Relaxed structures from a DFT study of the reaction CH3OH* → CH2OH* + H* on Mo(110) precovered with 8.9 Cl per nm²

They can include metastable forms and reference structures, such as a clean host or a free molecule. Learned potentials proposed many of the starting structures, and made any amorphous part.

A slab (Cl10Mo64), relaxed in rev-vdW-DF2 with the first 32 atoms held:
74
Lattice="10.9074 0 0 -3.6358 10.2836 0 0 0 25" pbc="T T F"
Mo 0 0 6
Mo 2.727 0 6
Mo 5.454 0 6
Mo 8.181 0 6
Mo -0.909 2.571 6
Mo 1.818 2.571 6
Mo 4.545 2.571 6
Mo 7.272 2.571 6
Mo -1.818 5.142 6
Mo 0.909 5.142 6
Mo 3.636 5.142 6
Mo 6.363 5.142 6
Mo -2.727 7.713 6
Mo 0 7.713 6
Mo 2.727 7.713 6
Mo 5.454 7.713 6
Mo 0.909 1.285 8.226
Mo 3.636 1.285 8.226
Mo 6.363 1.285 8.226
Mo 9.089 1.285 8.226
Mo 0 3.856 8.226
Mo 2.727 3.856 8.226
Mo 5.454 3.856 8.226
Mo 8.181 3.856 8.226
Mo -0.909 6.427 8.226
Mo 1.818 6.427 8.226
Mo 4.545 6.427 8.226
Mo 7.272 6.427 8.226
Mo -1.818 8.998 8.226
Mo 0.909 8.998 8.226
Mo 3.636 8.998 8.226
Mo 6.363 8.998 8.226
Mo 2.737 0 10.434
Mo 1.841 2.569 10.439
Mo 4.562 2.559 10.361
Mo 3.645 5.121 10.439
Mo 6.366 5.132 10.434
Mo 8.173 7.718 10.357
Mo 0.011 0.016 10.469
Mo 7.277 2.585 10.469
Mo 9.984 2.58 10.503
Mo 0.876 5.165 10.494
Mo 9.075 5.157 10.502
Mo -0.02 7.722 10.502
Mo 2.714 7.723 10.503
Mo 5.442 7.697 10.469
Mo 1.806 10.274 10.469
Mo 4.551 10.28 10.533
Mo 3.703 1.436 12.549
Mo 5.334 3.743 12.548
Mo 7.409 6.56 12.529
Mo -1.897 8.825 12.53
Mo 0.105 3.785 12.591
Mo 1.92 6.352 12.591
Mo 0.913 1.242 12.65
Mo 6.372 1.279 12.659
Mo 9.092 1.306 12.656
Mo 2.622 3.931 12.661
Mo 4.588 6.438 12.65
Mo 3.618 8.989 12.656
Mo 6.298 9.044 12.731
Mo 8.103 3.91 12.755
Mo 0.833 9.054 12.755
Mo -0.86 6.393 12.907
Cl 6.382 5.115 14.348
Cl -0.877 10.274 14.348
Cl 10.449 0.453 14.619
Cl 7.775 2.179 14.611
Cl 3.848 3.064 14.61
Cl -1.01 4.508 14.638
Cl 0.867 7.162 14.638
Cl -2.393 7.477 14.639
Cl 4.874 7.993 14.619
Cl 2.355 9.94 14.611
